First-principles data

interstitial O in a stack of amorphous Al2O3 sandwiched between TiN(001) electrodes, 7.4 Å off the electrode's outermost plane at interface 1, located in a-Al2O3, 8.6×10¹³ per cm²
functional: hybrid DFT (HSE06)
remark: one site in one model; includes another atom's leaving its site
charge state at the electrode Fermi level: -2 e
Bader charge transfer from defect to electrode, in electrons gained by the electrode: -1.33
nearest-neighbor distance of the O atom, to Al: 1.72 Å
net Bader charge of the O atom: -1.68 e

amorphous InGaZnO4 with a low mass density of 4.75 g cm⁻³, O atom (bonded to 1 Ga and 2 Zn; 3.77 Å from the defect) at an O vacancy (charge 0; the missing O was bonded to 3 In; nearest metals In at 1.7 Å, In at 1.9 Å, In at 2.0 Å, Zn at 3.1 Å and Zn at 3.4 Å)
functional: DFT (r2SCAN)
remark: not checked against measurements; a learned potential made the glass; with the core hole its sign may differ
initial-state ΔBE(O 1s) vs. the O mean in the defect-free film: -0.35 eV
O 1s binding energy shift without final-state effects, relative to the same atom in the absence of the defect: 0.04 eV

niobium nitride NbN (space group P-6m2, No. 187), interstitial Ru (Ru_i) diffusion
functional: DFT (r2SCAN)
net atomic charge of Ru from Bader analysis, lowest-energy state: -0.42 e
m_Ru, lowest-energy state: 0.0 Bohr magnetons
relaxation volume Ω_rel of the lowest-energy state: 22.8 Å³
minimum Ru-N distance in the ground state: 1.91 Å
minimum Ru-Nb distance in the ground state: 2.29 Å

amorphous In-Ga-Zn oxide (In:Ga:Zn = 5:1:3), O atom (bonded to 2 In and 1 Ga at 1.86 to 2.24 Å), defect-free, quenched sample 2
functional: HSE06 on r2SCAN geometries
remark: such values missed their lab check; a learned potential made the glass
C_Q (e²qQ/h) of ¹⁷O: 4.59 MHz

excess chlorine atom in a-Ta2N, ensemble average over cells, no zero-point contribution
functional: DFT (r2SCAN)
remark: not checked against measurements; the glass itself settled at a site, which makes this unsure; a most stable site has a host atom moved to another place, and a lower one may have been missed; a cell of the glass isn't fully settled; a learned potential made the glass
absorption energy per atom at the most stable site relative to Cl2 gas: -0.97 eV

4H-SiC, pair made of Ga on the Si site and a C interstitial, 4H, q = +1, Cs symmetry
functional: DFT (r2SCAN)
bond length r(C–C) in the defect center: 1.251 Å
total spin moment m_spin: 0 Bohr magnetons

Si2N2O (amorphous), one triplet O2 molecule, at one cell's bottleneck, in a ring of 6 Si, 5 N and 1 O atoms, centred 1.85 Å from the nearest atom of the undisturbed glass, closest contact O to N 2.36 Å
functional: r2SCAN on r2SCAN+rVV10 geometries
remark: not checked against measurements; a learned potential made the glass; the search can miss sites where the gas takes an electron or reacts; for the intact gas, which may also react with the glass
permeation activation energy E_P (maximum along the most favorable pathway through the glass, measured from the free gas): 3.23 eV
diffusion energy barrier ΔE_diff (top of the easiest pathway through the glass, with the lowest-energy site as zero): 2.46 eV

wurtzite AlN with Mg on 12.5% of the cation sites and Zr on 12.5% of the cation sites, with the dopants filling adjacent basal planes in turn, stress-free, Al36Mg6Zr6N48 cell
functional: DFT (PBEsol)
remark: not checked against measurements
lattice constant a: 3.186 Å
c: 5.141 Å

O loss from ReOCl3⁺ to give ReCl3⁺ in the gas phase
functional: ωB97M-V//ωB97X-D3(BJ)
remark: not checked against measurements
ΔE of dissociation at 0 K: 5.45 eV

W_S–V_S complex with the vacancy across the layer in free-standing monolayer 2H-WS2
functional: hybrid DFT (HSE06)
remark: not checked against measurements
binding energy E_b (neutral pair from neutral constituents, positive = bound): 0.13 eV

adatom-bearing Cu(111), added Cu atom (originally bonded to 3 Cu) carrying 1 Me2amd (Me2amd = N,N'-dimethylacetamidinate), A = 1.37 nm² per surface cell
functional: r2SCAN+rVV10
Bader charge on Cu: 0.25 e
total Bader charge of the ligands: -0.49 e
displacement of the Cu atom away from the surface: -0.07 Å
shortest copper–surface bond length: 2.30 Å
remaining surface coordination of the Cu atom, ligands excluded: 4

hydroxylated α-quartz SiO2(0001) with 9.7 geminal silanols per nm², etch step (*O)2Si(OH)2 + HF(g) + NH3(g) → (*O)SiF(OH)2 + *OH + NH3(g) (HF breaking the Si-O back bond, with NH3 as the proton's relay), A = 1.44 nm² per surface cell
functional: ωB97M-V//r2SCAN+rVV10 with a CCSD(T) cluster correction
remark: r2SCAN+rVV10 missed its lab check on barriers; a lower path may exist
intrinsic activation energy (relative to the adsorbed reactant): 1.44 eV
energy of the transition state relative to the isolated reactants: 0.44 eV
activation energy of the reverse reaction, measured from an intermediate: 0.76 eV

Ca-In compound CaIn (space group Pm-3m, No. 221), r2SCAN-relaxed structure
functional: r2SCAN with spin–orbit coupling
remark: the lattice has imaginary phonons at 295 K in one or more functionals
average Fermi velocity: 10.2 ×10⁵ m/s

bare W(110) surface, reaction HfCp2Me2 → Hf(C5H5)2Me* + Me* (HfCp2Me2 = bis(cyclopentadienyl)dimethylhafnium) at a full inhibitor layer of 3-hexyne (bound by hexyne → C6H9* + ½ H2; 3.4 per nm²), less one molecule per cell,, cell footprint 1.48 nm², gas pressure set to 10 Pa
functional: transition-state theory on optB88-vdW//r2SCAN+rVV10
remark: not checked against measurements; from a constrained structure, not a true saddle; other bonds change too; the product can fall back, so it assumes a further step that takes 1 s; with estimated vibrations
log10 of the net rate per site in s⁻¹ at 150 °C, for this reaction in the absence of competing ones: -29.3
log10 of the net rate per site in s⁻¹ at 250 °C, for this reaction in the absence of competing ones: -24.5
log10 of the net rate per site in s⁻¹ at 350 °C, for this reaction in the absence of competing ones: -22.3

aqueous cleavage of the Si-O bond of SiH2(SiH3)-OH (a cluster model of silicon) by F⁻, associative attack at 1 molar etchant, with 3 more water molecules included explicitly
functional: B3LYP-D4/C-PCM
remark: this method missed its lab check; rough, as its top isn't a saddle
free energy rise between the two structures that determine the ωB97M-V barrier (25 °C): 85.7 kJ mol⁻¹

Si(110) slab with H atoms on the remaining surface sites, band of the rock of GeH3 bonded to Si (mixed with the motion of the slab's own bonds; 2 modes per cell) at the reacting site after the step GeH4(g) → GeH3* + H* (at two bonded surface atoms (bare Si and bare Si)), A_cell = 1.3 nm²
functional: DFT (PBEsol)
remark: the product may have lower forms
harmonic vibrational frequency (intensity-weighted average): 463 cm-1

wurtzite AlN with 8.33% Lu on the cation sublattice, (0001)-oriented film at 0% biaxial strain, single Al44Lu4N48 special quasirandom structure, monodomain
functional: DFT (LDA)
remark: not checked against measurements
e33: 1.85 C m⁻²
e31: -0.71 C m⁻²
e15: -0.35 C m⁻²
e31,f: -1.42 C m⁻²

bare Ru(0001) versus amorphous HfO2 with 6.7 OH per nm², initial uptake of (1,3-cyclohexadiene)(p-cymene)ruthenium with no inhibitor, precursor at 10 Pa
functional: transition-state theory on optB88-vdW//r2SCAN+rVV10 (no better than guessing on published processes)
remark: r2SCAN+rVV10 missed its lab check on sticking probabilities; first steps on ideal surfaces, not a film's selectivity; one patch of a glass that a learned potential made; the limits are for a further step that takes 1 s or no time; this approach missed its lab check on selectivity; uptake on HfO2 may be too low; uptake on Ru(0001) may be too high
lower bound on the orders of magnitude by which uptake is faster on Ru(0001) than on HfO2 at 150 °C: 0.0
lower bound on the orders of magnitude by which uptake is faster on Ru(0001) than on HfO2 at 250 °C: 2.1
lower bound on the orders of magnitude by which uptake is faster on Ru(0001) than on HfO2 at 350 °C: 2.8
upper bound of log_10(r_Ru(0001)/r_HfO2), r = uptake rate, at 150 °C: 7.2
upper bound of log_10(r_Ru(0001)/r_HfO2), r = uptake rate, at 250 °C: 9.7
upper bound of log_10(r_Ru(0001)/r_HfO2), r = uptake rate, at 350 °C: 11.4

Sn2 cluster adsorbed on the bare theta-TaN(0001) surface with Ta termination, most stable structure located, not reacted with the substrate
functional: DFT (PBEsol)
remark: the same calculation in r2SCAN+rVV10 missed its lab check; the program warned about an electronic state
per-atom atomization energy of the supported cluster, to free atoms and the bare surface: 4.96 eV

gas-phase ligand exchange Ir(acac)(cod) + Si2H6 → IrH(cod) + CH3C(O)CHC(CH3)OSiH2SiH3, acac: acetylacetonate, cod: 1,5-cyclooctadiene
functional: r2SCAN-D4//ωB97X-D3(BJ)
remark: not checked against measurements
enthalpy of the singlet transition state for step 1 of 2 relative to the separated reactants at 298 K: 11.9 kJ mol⁻¹

TiN(100) (clean surface), Al atom (bonded to 2 C and Cl, and to N of the surface) of intact adsorbed AlMe2Cl, coverage 0.86 × 10¹⁴ cm⁻²
functional: r2SCAN+rVV10
shortest Al–C bond: 1.97 Å
largest bonded Al–C distance: 1.99 Å
d(Al–Cl): 2.23 Å
d(Al–N_surf): 1.92 Å
vertical position with respect to the top non-H surface atom prior to adsorption: 2.0 Å

substitutional W on Si sites at the (113) twin boundary of C54-TiSi2, 1 solute atom per 0.72 nm², axes chosen with a < b < c
functional: DFT (PBEsol)
remark: not checked against measurements; the fracture surfaces are metastable
Rice-Wang change in work of separation per solute atom, solute left in its as-cleaved position (negative if embrittling): 1.25 eV

the reaction SiHOH* → OH* + SiH* on Ru/Si-terminated CsCl-type RuSi(110)
functional: RPBE//rev-vdW-DF2
remark: not checked against measurements
reaction energy E_rxn, non-interacting separate adsorbates: 0.83 eV

0.25 ML O(hcp)/Ru(0001)-(2×2), C atom (in CH3; bonded to 3 H, and to 3 Ru of the surface) of reacted AlMe3 (split into C2H6Al (on O and Ru) and CH3 (on Ru)), coverage 0.99 × 10¹⁴ cm⁻²
functional: RPBE ΔSCF on r2SCAN+rVV10 geometries
remark: not checked against measurements; other products may be lower
chemical shift of the carbon 1s binding energy relative to carbon bound to 3 H and Al in vapour-phase trimethylaluminium, after adding the work function that the surface has before adsorption: -0.49 eV

wurtzite GaN, Si on the N site, charge -1, C3v symmetry, local vibrational mode: the highest of 2, 2-fold degenerate, in a phonon gap
functional: HSE06 at r2SCAN's lattice
remark: its lab check passed, but had no case like this
harmonic vibrational frequency: 518 cm-1

Hf0.5Zr0.5O2 (Pca2₁) doped with Ce at 18.8% of the cation sublattice, unstressed, disorder represented by a single Hf13Zr13Ce6O64 quasirandom cell
functional: hybrid DFT (HSE06)
remark: not checked against measurements
calculated band gap (counting any defect levels): 3.92 eV

single Mg dopant replacing a host atom 2.4 Å under the Al(111) surface
functional: RPBE on rescaled rev-vdW-DF2 geometries
remark: the same calculation in rev-vdW-DF2 missed its lab check on pure metals
substitution energy E_sub (Mg on the Al site, elemental solid reference states): 0.15 eV
ΔE_seg (this site minus the equivalent site at 4.7 Å depth): 0.03 eV

the CsCl-type RuAl(110) / one sheet of h-BN / CsCl-type RuAl(110) junction, listed from the bottom up, matched at 5:12:5 surface cells, strained by up to 1.4%, each crystal's close-packed rows turned from the last one's by 5° then 5°, taking the sheet's zigzag rows
functional: vdW-DF-cx
remark: the same calculation in r2SCAN missed its lab check; an idealized interface; a layer is distorted or partly rebuilt
work of adhesion (between the h-BN and the upper RuAl): 0.95 J/m²

c-CH(SiI)CHCHCHCH on NiSi(111) with mixed Ni/Si termination
functional: optB88-vdW//rev-vdW-DF2
remark: the same calculation in rev-vdW-DF2 missed its lab check
energy of formation from HI(g), SiH4(g), CH4(g) and H2(g): 3.26 eV

amorphous Si3N4 with 4.3 F and 4.3 NH per nm², etch step (*N)2SiF2 + HF(g) → (*N)SiF3 + *NH (HF breaking the Si-N back bond; once the site has reacted with 1 HF), at the Si that starts bonded to F at 1.58, F at 1.58, N at 1.72 and N at 1.74 Å, whose 1.72 Å bond breaks, 1.16 nm² cell
functional: r2SCAN+rVV10
remark: one patch of a glass that a learned potential made; one site of one small amorphous model; the surface is metastable, as it has a lower form
Si-F distance at the transition state (a bond that the reaction forms): 2.01 Å
N-H distance at the transition state (a bond that the reaction forms): 1.26 Å
fluorine–hydrogen separation in the transition state for the bond that breaks: 1.18 Å
silicon–nitrogen separation in the transition state for the bond that breaks: 1.86 Å
TS imaginary frequency (lower bound): 735 cm-1

Zr-Al compound ZrAl3 (space group I4/mmm, No. 139), (103) facet, outer planes as cut: Al/Al/Zr/Al at depths of 0.0/0.4/0.8/1.2 Å, axes: 4.0 × 4.0 × 17.3 Å
functional: RPBE//rev-vdW-DF2
remark: not checked against measurements
E_vac − E_F: 3.65 eV
experiment: ZrAl3 (phase not stated): work function = 3.31 eV (1400 K, approximate)

V_O–N complex near the a-Al2O3/a-InGa3Zn2O8 interface, 1.2 Å into the a-Al2O3 from interface 1
functional: HISS
remark: one site in one model; shallow levels aren't counted; includes a wider rearrangement of the stack; a charge that is stable in HSE06 wasn't tried in r2SCAN
stable charge state at the a-InGa3Zn2O8 VBM: 3 e
stable charge state at the CBM of amorphous InGa3Zn2O8: -1 e